Q: What does r2SCAN with HSE06 band edges give for a substitutional iridium impurity at the boron site in cubic BN (space group F-43m)?
A: The zero-phonon line for hole capture in charge state 0 is 2.98 eV, the Franck-Condon shift dFC for capture of a hole by a center of charge 0 is 0.46 eV, the mean energy of the phonons coupled to hole capture by a centre of charge 0 is 118 meV, the lower limit on the Huang–Rhys factor for hole capture by a center of charge 0 is 3.9, the crossing-point barrier for nonradiative multiphonon hole capture by the center in charge state 0 is 3.47 eV and the emission linewidth at room temperature for hole capture by the 0 charge state is 0.55 eV.

Q: What does DD-RSH-CAM give for Ca on In's site in InAl3As4 (space group P-43m) (an ordered alloy) (remark: may be too deep; not converged with the cell's size; a lower state may be missing; this method missed its lab check on levels)?
A: The ZPL (e⁻ capture at q = 0) is 1.90 eV, the reorganisation energy λ for electron capture by a centre of charge 0 is 0.25 eV, the mean phonon energy Eph for capture of an electron by the 0 charge state is 26 meV, the lower bound on the electron–phonon coupling strength (Huang–Rhys S) for electron capture at defect charge 0 is 9.5, the classical barrier for nonradiative electron capture in the 0 charge state is 2.72 eV and the PL band maximum ħω_max for radiative capture of a CBM electron in charge state 0 is 1.65 eV.

Task: estimate the DD-RSH-CAM result for an interstitial platinum atom in α-Ga2O3 (remark: a lower state may be missing; a charge may not be stable; the guest may have taken a host atom's site; this method missed its lab check on levels).
Answer: zero-phonon line for hole capture in charge state +3 3.41 eV, Franck-Condon shift dFC for capture of a hole by a center of charge +3 1.96 eV, emission maximum assuming radiative hole capture by a center of charge +3 1.45 eV and emission linewidth at room temperature for hole capture by the +3 charge state 0.89 eV

Task: estimate the DFT-HSE06 result for interstitial Mn in zinc-blende ZnS (space group F-43m) (remark: a lower state may be missing; this method missed its lab check on levels).
Answer: zero-phonon line for hole capture in charge state +1 2.32 eV, Franck-Condon shift dFC for capture of a hole by a center of charge +1 1.00 eV, mean energy of the phonons coupled to hole capture by a centre of charge +1 25 meV, lower limit on the Huang–Rhys factor for hole capture by a center of charge +1 39.7, crossing-point barrier for nonradiative multiphonon hole capture by the center in charge state +1 0.44 eV and emission maximum assuming radiative hole capture by a center of charge +1 1.32 eV

Q: What does DD-RSH-CAM give for interstitial P in MgZnSe2 (space group P-4m2) (an ordered alloy) (remark: a lower state may be missing; a charge may not be stable; this method missed its lab check on levels)?
A: The zero-phonon line for hole capture in charge state 0 is 1.97 eV and the Franck-Condon shift dFC for capture of a hole by a center of charge 0 is 1.54 eV.

Task: estimate the r2SCAN with HSE06 band edges result for a substitutional selenium impurity at the oxygen site in rutile GeO2.
Answer: ZPL (e⁻ capture at q = +1) 1.88 eV, reorganisation energy λ for electron capture by a centre of charge +1 0.86 eV, mean phonon energy Eph for capture of an electron by the +1 charge state 69 meV, lower bound on the electron–phonon coupling strength (Huang–Rhys S) for electron capture at defect charge +1 12.5, classical barrier for nonradiative electron capture in the +1 charge state 0.30 eV and photoluminescence linewidth at room temperature for recombination of a conduction-band electron with the defect in charge state +1 0.62 eV

Task: estimate the DFT-HSE06 result for a substitutional calcium impurity at the molybdenum site in 3R-MoS2.
Answer: ZPL (e⁻ capture at q = -1) 0.65 eV, reorganisation energy λ for electron capture by a centre of charge -1 0.04 eV, PL band maximum ħω_max for radiative capture of a CBM electron in charge state -1 0.61 eV and photoluminescence linewidth at room temperature for recombination of a conduction-band electron with the defect in charge state -1 0.11 eV

Task: estimate the DD-RSH-CAM result for a substitutional platinum impurity at the arsenic site in monoclinic As2Se3 (Wyckoff position 4e, coordinated by 3 Se at 2.42 Å on average).
Answer: zero-phonon line for hole capture in charge state -1 1.28 eV, Franck-Condon shift dFC for capture of a hole by a center of charge -1 0.52 eV, mean energy of the phonons coupled to hole capture by a centre of charge -1 11 meV, lower limit on the Huang–Rhys factor for hole capture by a center of charge -1 48.8, crossing-point barrier for nonradiative multiphonon hole capture by the center in charge state -1 0.28 eV and emission maximum assuming radiative hole capture by a center of charge -1 0.76 eV

Task: estimate the r2SCAN+rVV10 with HSE06 band edges result for a substitutional rhenium impurity at the aluminum site in cubic ordered In0.75Al0.25As (space group P-43m) (ordered alloy).
Answer: zero-phonon line for hole capture in charge state 0 0.58 eV, Franck-Condon shift dFC for capture of a hole by a center of charge 0 0.07 eV and emission linewidth at room temperature for hole capture by the 0 charge state 0.14 eV

Q: What does DD-RSH-CAM give for Re on Ge's site in Ge4SeS3 (space group P-1) (an ordered alloy, on the 2i site with 2 S + 1 Se neighbours at a mean 2.48 Å)?
A: The ZPL (e⁻ capture at q = 0) is 0.85 eV, the reorganisation energy λ for electron capture by a centre of charge 0 is 0.20 eV, the mean phonon energy Eph for capture of an electron by the 0 charge state is 26 meV, the lower bound on the electron–phonon coupling strength (Huang–Rhys S) for electron capture at defect charge 0 is 7.9, the classical barrier for nonradiative electron capture in the 0 charge state is 0.52 eV and the PL band maximum ħω_max for radiative capture of a CBM electron in charge state 0 is 0.65 eV.

Q: What does DD-RSH-CAM give for an interstitial carbon atom in rhombohedral InSe (remark: a lower state may be missing; this method missed its lab check on levels)?
A: The zero-phonon line for hole capture in charge state -1 is 0.75 eV, the Franck-Condon shift dFC for capture of a hole by a center of charge -1 is 0.34 eV and the emission maximum assuming radiative hole capture by a center of charge -1 is 0.42 eV.

Task: estimate the DD-RSH-CAM result for Cu on Si's site in HfSiO4 (space group I41/amd) (remark: this method missed its lab check on levels).
Answer: ZPL (e⁻ capture at q = -1) 5.45 eV, reorganisation energy λ for electron capture by a centre of charge -1 1.25 eV, mean phonon energy Eph for capture of an electron by the -1 charge state 95 meV, lower bound on the electron–phonon coupling strength (Huang–Rhys S) for electron capture at defect charge -1 13.2, classical barrier for nonradiative electron capture in the -1 charge state 3.54 eV and PL band maximum ħω_max for radiative capture of a CBM electron in charge state -1 4.20 eV

Task: estimate the r2SCAN with HSE06 band edges result for an interstitial magnesium atom in cubic ordered Ga0.75Al0.25P (space group P-43m) (ordered alloy) (remark: a lower state may be missing).
Answer: zero-phonon line for hole capture in charge state 0 1.33 eV, Franck-Condon shift dFC for capture of a hole by a center of charge 0 0.79 eV and emission linewidth at room temperature for hole capture by the 0 charge state 0.48 eV

Q: What does r2SCAN+rVV10 with HSE06 band edges give for a substitutional vanadium impurity at the magnesium site in cubic ordered Mg0.75Cd0.25Te (space group P-43m) (ordered alloy) (remark: this method missed its lab check on levels)?
A: The ZPL (e⁻ capture at q = +1) is 1.50 eV, the reorganisation energy λ for electron capture by a centre of charge +1 is 0.31 eV, the mean phonon energy Eph for capture of an electron by the +1 charge state is 21 meV, the lower bound on the electron–phonon coupling strength (Huang–Rhys S) for electron capture at defect charge +1 is 14.8, the classical barrier for nonradiative electron capture in the +1 charge state is 1.14 eV and the photoluminescence linewidth at room temperature for recombination of a conduction-band electron with the defect in charge state +1 is 0.31 eV.

Q: What does DD-RSH-CAM give for an interstitial chromium atom in cubic ordered AlSb0.75As0.25 (space group P-43m) (ordered alloy) (remark: a lower state may be missing; a charge may not be stable; this method missed its lab check on levels)?
A: The ZPL (e⁻ capture at q = +2) is 1.31 eV, the reorganisation energy λ for electron capture by a centre of charge +2 is 0.11 eV, the mean phonon energy Eph for capture of an electron by the +2 charge state is 30 meV, the lower bound on the electron–phonon coupling strength (Huang–Rhys S) for electron capture at defect charge +2 is 3.7, the classical barrier for nonradiative electron capture in the +2 charge state is 3.28 eV and the PL band maximum ħω_max for radiative capture of a CBM electron in charge state +2 is 1.20 eV.

Q: What does DD-RSH-CAM give for a substitutional carbon impurity at the aluminum site in tetragonal ordered Ga0.5Al0.5Sb (space group P-4m2) (ordered alloy) (remark: this method missed its lab check on levels)?
A: The zero-phonon line for hole capture in charge state 0 is 0.64 eV, the Franck-Condon shift dFC for capture of a hole by a center of charge 0 is 0.10 eV, the emission maximum assuming radiative hole capture by a center of charge 0 is 0.55 eV and the emission linewidth at room temperature for hole capture by the 0 charge state is 0.17 eV.